First-principles data

| Crystal | Case | Functional | Remark | ⁷¹Ga quadrupolar coupling constant C_Q [MHz] |
|---|---|---|---|---|
| low-density a-InGaZnO4 model with ρ = 5.53 g·cm⁻³ | Ga atom (bonded to 5 O at 1.85 to 2.26 Å), non-defective cell, melt-quench realization 8 | LAK on r2SCAN geometries | such values missed their lab check; a learned potential made the glass | 25.6 |